Calculated properties

monoclinic hafnium oxide, nearest-neighbor In_Hf–Lu_Hf pair, spin magnetic moments of 1 and 0 μB in charge states -1 and -2, respectively, metastable in charge state -2 by HSE06 + one-dimensional multiphonon theory (remark: one charge is never the lowest (negative U); the pair isn't bound at some charges; the host also self-traps holes; from an extrapolated curve; near or past the s-wave limit, so it only shows fast capture; such values missed their lab check badly, and real capture can be far faster) -> hole-capture cross section of the -2 charge state at 300 K, direct multiphonon process 3.7e-12 cm², hole-capture cross section of the -2 charge state at 150 K, direct multiphonon process 8.4e-12 cm², hole-capture cross section of the -2 charge state at 450 K, direct multiphonon process 2.2e-12 cm², direct multiphonon hole capture coefficient at 300 K for the defect in charge state -2 2.5e-05 cm³/s, Ea(σp) near 300 K, q = -2 before capture -0.03 eV
clean RuAl(110), ordered monolayer of the carboxylic acid C7HF5O2 (R-COOH → RCOO* + ½ H2, R = pentafluorophenyl) by BEEF-vdW on rev-vdW-DF2 geometries (remark: this kind of calculation missed its lab check; r2SCAN+rVV10's magnetism here may be an artefact) -> packing density with the lowest energy per molecule among 2.66, 3.19 and 3.99 3.99 molecules/nm²
amorphous In-Ga-Zn oxide (In:Ga:Zn = 1:4:1), Ga atom (neighbours O at 1.87, 1.88, 1.91, 1.94 and 2.30 Å; nearest metal Zn at 2.98 Å; 2.84 Å from the defect) at interstitial H (charge +1; as a hydroxyl; nearest metals Ga at 2.3 Å, In at 2.5 Å, In at 2.5 Å, Ga at 2.6 Å and Ga at 2.8 Å) by r2SCAN (remark: such values missed their lab check; a learned potential made the glass) -> ⁷¹Ga quadrupole coupling constant (C_Q) -18.0 MHz, η (EFG) 0.36
zincite (zinc oxide), nearest-neighbor S_O–Va_O pair, μ_tot(q = +1) = 1 μB, μ_tot(q = 0) = 0 μB by HISS (remark: one charge is never the lowest (negative U); such values missed their lab check) -> lattice relaxation energy in charge state +1, starting from the relaxed structure of charge state 0 1.19 eV, mean number of phonons emitted (Huang–Rhys factor) on relaxing in charge state +1 from the charge 0 geometry 65, effective vibrational energy ħΩ of the charge +1 state along the +1/0 configuration coordinate 16 meV, lattice relaxation energy in charge state 0, starting from the relaxed structure of charge state +1 1.20 eV, mean number of phonons emitted (Huang–Rhys factor) on relaxing in charge state 0 from the charge +1 geometry 51, effective vibrational energy ħΩ of the charge 0 state along the +1/0 configuration coordinate 20 meV